Computed values

compound & symmetry & case & method & minimum optical phonon frequency ω$_{min}$ at the Γ point (imaginary modes negative) [cm-1] \\
\hline
C1 Si3 Ta8 & P422 & - & DFT-HSE06 & -72.23 \\
Ba1 Be1 Ca1 Sb2 & Cmc2$_{1}$ & (100) plane strained biaxially by +0.8% & DFT-r2SCAN & 54.04 \\